Computed values

[MACE-MPA-0 (machine-learned potential)] monoclinic Pd₃Cu₇ (C2/m), +1.2% uniaxial strain parallel to [001]: volume = 13.2 Å³/atom
[SCAN+rVV10] cubic NaGdRuH₆ (F4̄3m) (remark: doubtful): hole mass (harmonic mean over directions) = 3.809 m_e
[r²SCAN] rhombohedral BeCu₄S₅ (R3m): lattice constant a = 3.576 Å, lattice constant c = 45.14 Å, density = 4.220 g/cm³, mean distance to the nearest neighbour = 2.196 Å, shortest distance from S to its first shell of neighbours = 2.118 Å, longest distance from S to its first shell of neighbours = 2.288 Å
[r²SCAN] tetragonal WFe₃Ni₄ (I4/mmm): density of states within about 0.2 eV of the Fermi level = 0.602 states/eV per atom, spin polarisation near the Fermi level = -17.69 %, largest spin moment on one atom = 2.963 μB